First-principles data

According to rev-vdW-DF2, pseudomorphic Au/Ir(100) (remark: the same calculation in r2SCAN+rVV10 missed its lab check on wetting) has an energy per atom to add monolayer 1 from the unstrained bulk metal (negative if it wets) of -0.51 eV, an energy per atom to add monolayer 2 from the unstrained bulk metal of 0.00 eV, an energy per atom to add monolayer 3 from the unstrained bulk metal of 0.04 eV, a change in surface energy from the first monolayer, against the bulk metal of -1.10 J/m², a binding energy per atom of the first monolayer against free atoms (positive if bound) of 3.88 eV and an energy per atom to bury the first monolayer under the substrate's top layer of 1.58 eV. At the harmonic transition-state theory on RPBE//rev-vdW-DF2 level, the elementary step MoO2Cl2* → MoOCl2* + O* on B-covered Mo(110) with 23.2 preadsorbed B atoms per nm² (surface cell area 1.12 nm²) (remark: may be too fast, as any rise to the separated fragments isn't counted) shows a log10 of the forward rate constant in s⁻¹ (200 °C) of 8.6, a log10 of the forward rate constant in s⁻¹ (300 °C) of 9.2, a log10 of the forward rate constant in s⁻¹ (400 °C) of 9.7 and a log10 of the reaction probability per collision from the gas (300 °C) of -4.9. At the r2SCAN+rVV10 level, a free-standing (100) slab of polar orthorhombic (Pca21) HfO2 with 6 cation layers (polar axis c, 1×2 cell, bare, doped with 2 N for O and 1 O vacancy per 51 Å² cell, dopants in the outermost cation layer) (remark: this method missed its lab check; the doped film is only metastable; the doped film is only metastable with the dopants in the middle) shows a segregation energy from the film's middle (negative if favorable) of -0.497 eV per N. At the PBEsol ΔSCF on r2SCAN+rVV10 geometries level, a C atom (bonded to 3 H and C) of intact adsorbed EtI on bare TiN(100) (coverage 0.86 per nm²) (remark: not checked against measurements) shows a core-level C 1s binding-energy shift (relative to C bonded to 3 H and C in gaseous EtI, after adding the adsorbate-free surface's work function) of -2.09 eV. At the CCSD(T)//ωB97X-D3(BJ) level, the gas-phase dissociative ionization e⁻ + SnMe(CF3) → SnMe + CF3⁺ + 2 e⁻ (remark: not checked against measurements) shows a thermochemical threshold energy at 0 K of 11.54 eV. At the r2SCAN with HSE06 band edges level, an iridium atom occupying a silicon lattice site in alpha-Si3N4 (P31c, #159) (6c Wyckoff site, 4 N neighbors, mean distance 1.74 Å) (remark: spin-orbit coupling matters here, and is left out; less sure for a partly filled d or f shell; an unsure finite-size correction; a charge may not be stable; the host's gap may be too narrow) shows a transition level above valence band (-2/-3) of 4.50 eV and a transition level below conduction band (-2/-3) of 1.63 eV. At the DD-PBE0 level, Cl on O's site in amorphous In-Ga-Zn oxide (In:Ga:Zn = 2:1:1) (at an O site originally bonded to Ga at 1.86 Å, Ga at 1.88 Å, Zn at 2.10 Å, In at 2.14 Å, Fermi level at the conduction band minimum, against ½Cl2 and ½O2) (remark: a learned potential made the glass; not checked against measurements; one site in one model) shows a formation energy (charge +1) of 3.10 eV and a formation energy (charge -1) of 5.07 eV. At the r2SCAN+rVV10 level, a C atom (in C2H5; bonded to 2 H and C, and to Si of the surface) of reacted GaEt3 (split into C4H10ClGa (with Cl from the slab, with no bond to the surface) and C2H5 (on Si)) on Si(100)-(2×1):Cl with Cl–Si–Si–Cl dimers (coverage 0.85 × 10¹⁴ cm⁻²) (remark: other products may be lower) shows a shortest bond length C-H of 1.09 Å, a longest bond length C-H of 1.10 Å, a bond length C-C of 1.52 Å, a bond length C-Si (to the surface) of 1.88 Å and a height above the adsorbate-free surface's top heavy atom of 0.0 Å.